{"formula": "Hf2N", "sg": "Pnnm", "xc": "r2SCAN", "magnetization M [μB per atom]": 0.00}
{"formula": "V11Pt5", "sg": "P-4m2", "case": "spin polarization neglected", "xc": "r2SCAN", "calculated density [g/cm^3]": 11.55, "atomization energy per atom [eV/atom]": 5.47, "N(EF) [per eV per atom]": 1.083}